DFT results

Within r2SCAN, MgTiCoIr (F$\bar{4}$3m, no. 216) is found to have a net magnetic moment μ of 0.0 Bohr magnetons per atom.

Zr$_2$Co$_3$Sn (P6$_3$/mmc, no. 194) was studied in r2SCAN, where its net magnetic moment μ equals 0.0 Bohr magnetons per atom.

Within r2SCAN, Sc$_5$AuIn$_4$ (P4/mmm, no. 123) is found to have a net magnetic moment μ of 0.0 Bohr magnetons per atom.

TaMn2 (P63/mmc) was studied in r2SCAN, where its net magnetic moment μ equals 0.0 Bohr magnetons per atom.

Within r2SCAN+rVV10, NiIr$_2$Se$_5$ (Cmcm, no. 63) is found to have a net magnetic moment μ of 0.0 Bohr magnetons per atom.

VMoCr2 (F-43m, #216) was studied in r2SCAN, where its net magnetic moment μ equals 0.0 Bohr magnetons per atom.

Ag2FeI4 (I-42m) was studied in r2SCAN+U+rVV10, where its net magnetic moment μ equals 0.0 Bohr magnetons per atom.

Within r2SCAN, Ba$_3$ZrRuO$_7$ (I4mm, no. 107) is found to have a net magnetic moment μ of 0.0 Bohr magnetons per atom.

Yb4AmO(BO3)3 (Cm) was studied in r2SCAN, where its net magnetic moment μ equals 0.0 Bohr magnetons per atom.

Within r2SCAN, MgTi$_2$S$_4$ (C2, no. 5) is found to have a net magnetic moment μ of 0.0 Bohr magnetons per atom.

Within r2SCAN, V$_3$FeRh$_2$ (Cmmm, no. 65) is found to have a net magnetic moment μ of 0.0 Bohr magnetons per atom.

Within r2SCAN, Rh$_2$CrGe (I4/mmm, no. 139) is found to have a net magnetic moment μ of 0.0 Bohr magnetons per atom.

Within r2SCAN+U, BaLaCoTaO$_6$ (Cm, no. 8) is found to have a net magnetic moment μ of 0.0 Bohr magnetons per atom.

Within r2SCAN+U, F$_6$I$_2$Tl$_3$U (C2/m, No. 12) is found to have a net magnetic moment μ of 0.1 Bohr magnetons per atom.

Ba$_4$YSn$_3$O$_{12}$ (Im$\bar{3}$m, no. 229) was studied in r2SCAN, where its net magnetic moment μ equals 0.0 Bohr magnetons per atom.

Within r2SCAN+rVV10, plutonium diantimonide (PuSb$_2$) (Cmce, no. 64) is found to have a net magnetic moment μ of 0.0 Bohr magnetons per atom.

Within r2SCAN, Rb$_2$RhF$_6$ (P$\bar{3}$m1, no. 164) is found to have a net magnetic moment μ of 0.0 Bohr magnetons per atom.

Ra2La2Fe4O11 (Cmmm) was studied in r2SCAN+U, where its net magnetic moment μ equals 0.0 Bohr magnetons per atom.

Within r2SCAN, Na$_2$Sc$_2$RhO$_6$ (C2/m, no. 12) is found to have a net magnetic moment μ of 0.0 Bohr magnetons per atom.

Within r2SCAN+U, LaU$_2$O$_6$ (P2$_1$, no. 4) is found to have a net magnetic moment μ of 0.3 Bohr magnetons per atom.

KCuSbBr6 (C2) was studied in r2SCAN+U+rVV10, where its net magnetic moment μ equals 0.0 Bohr magnetons per atom.

Within r2SCAN+U, Na2CuMnCl6 (P1) is found to have a net magnetic moment μ of 0.4 Bohr magnetons per atom.

Within r2SCAN+U, Cu$_2$FeO$_2$(BO$_3$) ludwigite is found to have a net magnetic moment μ of 0.0 Bohr magnetons per atom.

CaY$_2$Mg$_9$ (R$\bar{3}$m, no. 166) was studied in r2SCAN, where its net magnetic moment μ equals 0.1 Bohr magnetons per atom.

Within r2SCAN, Y$_2$FeIr$_3$ (R$\bar{3}$m, no. 166) is found to have a net magnetic moment μ of 0.0 Bohr magnetons per atom.

Co$_2$RhSi$_2$ (P4/mbm, no. 127) was studied in r2SCAN, where its net magnetic moment μ equals 0.0 Bohr magnetons per atom.

Within r2SCAN, CoAuGe$_2$ (R$\bar{3}$m, no. 166) is found to have a net magnetic moment μ of 0.0 Bohr magnetons per atom.

Ni$_3$ZrS$_3$ (R$\bar{3}$, no. 148) was studied in r2SCAN, where its net magnetic moment μ equals 0.0 Bohr magnetons per atom.

Cr(C$_3$H$_6$O)$_2$(SCN)$_2$ (P$\bar{1}$, no. 2) was studied in r2SCAN+rVV10, where its net magnetic moment μ equals 0.0 Bohr magnetons per atom.

FePd$_6$Ga (P4/mmm, no. 123) was studied in r2SCAN, where its net magnetic moment μ equals 0.6 Bohr magnetons per atom.

Within r2SCAN, Y$_5$Sc$_5$Si$_6$ (Amm2, no. 38) is found to have a net magnetic moment μ of 0.0 Bohr magnetons per atom.

Within r2SCAN, Ti$_{12}$SnSb$_3$ (Pmmm, no. 47) is found to have a net magnetic moment μ of 0.7 Bohr magnetons per atom.